DFT results

DFT (r2SCAN) gives a Hf–Al defect pair (HfLa–AlLa) in A-lanthana (charge +1, C1 but nearly Cs symmetry, local vibrational mode: the highest of 5, mainly a stretch of O-Al) (remark: its lab check passed, but had no case like this) an isotope shift of the harmonic wavenumber (¹⁸O in place of ¹⁶O at an O 1.81 Å from the defect's Al) of -26.7 cm-1.